Simulation summary

wurtzite GaP (space group P63mc) by r²SCAN+D3(BJ) -> elastic constant C33 204.2 GPa, elastic constant C44 45.49 GPa, Poisson's ratio (Hill average) 0.250, Vickers hardness (empirical estimate) 8.428 GPa, longitudinal speed of sound in a polycrystal 6.380 km/s, transverse speed of sound in a polycrystal 3.682 km/s [experiment: GaP (F-43m): Poisson's ratio 0.31 (single crystal), Knoop hardness 9.45 GPa (25 g load, varies by ±1550 MPa with indenter orientation), longitudinal speed of sound 6.33 km/s, transverse speed of sound 3.75 km/s]
AlLaO3 (space group I4/mcm), pressure: 9 GPa by GGA-PBE (remark: doubtful: it includes the strain energy of another functional's geometry) -> enthalpy relative to the Pm-3m structure -1.59 meV/atom